Compound	Space group	System	experiment	Functional	Remark	Result
Be4 O1 S3	P-43m, no. 215	-	-	HSE06	-	calculated electronic band gap 3.51 eV
As1 Ge1 Ru2 Sr1	I4mm, no. 107	biaxially strained by +1% in the (001) plane	-	PBEsol+DMFT	-	calculated electronic band gap 0.00 eV
Ni5PdB6	Cm	-	-	PET-OMat-S (machine-learned potential)	-	bulk modulus B_0 184 GPa
Ca1 Mg5 P4	P-3m1, no. 164	biaxially strained by +0.8% in the (0001) plane	-	DD-r²SCANH	-	calculated direct gap E_g,dir 3.155 eV
K2 S1	Fm-3m, no. 225	-	formation enthalpy = -88 kcal/mol (298 K)	vdW-DF-C09	-	formation energy per atom -1.32 eV atom⁻¹
CsNaCl2	P4/nmm	-	-	MACE-MPA-0+D3(BJ) (machine-learned potential)	without LO-TO splitting	highest-frequency Γ mode without LO–TO splitting 233 cm-1
As1 Cu1 Na5 Sb1	R3m, no. 160	-	-	HSE06	-	formation energy per atom -0.43 eV atom⁻¹
K2BaS2	I4/mmm	-	-	LDA+SOC	doubtful	electron band mass 0.57 m_e
Ag1 Sn4	I4/mmm, no. 139	-	-	r2SCAN	-	D_calc 7.667 g/cm³; average nearest-neighbor distance 3.122 Å; a 3.248 Å; c-axis lattice parameter 23.92 Å; mean distance between the tin site and the 12 closest atoms 3.347 Å
Mo4 Nb1 Zr1	F-43m, no. 216	-	-	MACE-MPA-0 (machine-learned potential)	-	lowest ω_opt(Γ) (< 0 if imaginary) 116.0 cm-1
Cu1 Nb1 Ni2	P4/mmm, no. 123	in the unit cell of NbIr₂Cu	-	LDA	-	net magnetization 0.17 Bohr magnetons per atom
Bi2 O4 Sr1	C2/m, no. 12	in the unit cell of CaBi₂O₄	-	PBEsol	-	calculated direct gap E_g,dir 1.944 eV
Ba4 Bi1 Br1 Te2	I4/mmm, no. 139	-	-	SCAN+rVV10	-	formation energy per atom -1.88 eV atom⁻¹
SrZn2GaSi	I4mm	-	-	LDA	without LO-TO splitting	highest-frequency Γ mode without LO–TO splitting 344 cm-1
As1 Au1 C2 Ta4	P-6m2, no. 187	-	-	r²SCAN-L	-	formation energy per atom -0.52 eV atom⁻¹
Al2 Cu1 Pt1 Ti2	P-6m2, no. 187	-	-	MACE-MPA-0 (machine-learned potential)	-	formation energy per atom -0.62 eV atom⁻¹
F6 Fe1 Pb1	Fm-3m, no. 225	-	-	PET-OMat-S (machine-learned potential)	without LO-TO splitting	highest-frequency Γ mode without LO–TO splitting 465 cm-1
Cd3 Pb1 Se3 Te1	Pmm2, no. 25	biaxially strained by -3% in the (010) plane	-	HSE06	-	calculated direct gap E_g,dir 1.996 eV
Li1 Pt1 Ta1 Zn1	F-43m, no. 216	-	-	MVS	-	electron band mass 2.12 m_e
Hf2 N2 Zr1	R-3m, no. 166	-	-	HSE06	-	formation energy per atom -1.54 eV atom⁻¹
Au1 Pt4	C2/m, no. 12	-	-	OFR2	-	average DOS within approximately ±0.4 eV of the Fermi level 1.244 states/eV per atom
Ti2PdSi2	Immm	-	-	PET-OMAD-S (machine-learned potential)	without LO-TO splitting	highest-frequency Γ mode without LO–TO splitting 496 cm-1
Ir1 Ru5	P-62m, no. 189	-	-	r2SCAN	-	ρ(300 K) 8.6 uOhm cm
Pb4 Se5 Sn1	R-3m, no. 166	-	-	GFN1-xTB (tight binding)	-	average volume per atom 25.2 Å³/atom
Al1 Mo2 N4 Zr1	P3m1, no. 156	-	-	PBEsol	-	lowest ω_opt(Γ) (< 0 if imaginary) 64.31 cm-1
AgCuAl6	P4/mmm	-	-	EAM (force field)	-	lowest ω_opt(Γ) (< 0 if imaginary) 90.41 cm-1
B1 Bi1 S4 Sr1	C2/m, no. 12	biaxially strained by +2.4% in the (100) plane	-	PBEsol	-	average volume per atom 23.0 Å³/atom
Zr5In3	Cmmm	-	-	r2SCAN	-	average volume per atom 22.3 Å³/atom
H1 S1 Y1	P6₃/mmc, no. 194	biaxially strained by +2% in the (11-20) plane	-	SCAN+rVV10	-	strain-induced change in total energy 6.721 meV atom⁻¹; mean in-plane normal stress in the tension-positive convention 4.037 GPa
Ag1 Ca1 Mg1 Si2	I-4m2, no. 119	-	-	TPSS	-	average DOS within approximately ±0.2 eV of the Fermi level 0.192 states/eV per atom
N2 Se1 Zr2	P-3m1, no. 164	-	-	r²SCAN+rVV10	-	calculated direct gap E_g,dir 1.840 eV
Cd2 S3 Zn1	P3m1, no. 156	-	-	HISS+SOC	-	calculated electronic band gap 2.74 eV